DFT results

| compound | system | method | remark | quadrupole coupling C_Q of ¹⁷O [MHz] |
|---|---|---|---|---|
| amorphous InGaZnO$_{4}$ (a-InGaZnO$_{4}$) | O atom (bonded to 1 In and 2 Ga; to 1 In, 2 Ga and 1 Zn without the defect; 2.85 Å from the defect) at an O vacancy holding one H (charge -1; as H on metal; the missing O was bonded to 1 In, 1 Ga and 2 Zn; nearest metals Ga at 2.0 Å, In at 2.1 Å, Zn at 2.3 Å, Zn at 2.4 Å and In at 3.6 Å) | HSE06 on r²SCAN geometries | such values missed their lab check; a learned potential made the glass; it may ionize in a larger cell; metals trap two of the electrons, and in HSE06 such forms are almost never as stable as charge +1 | 5.39 |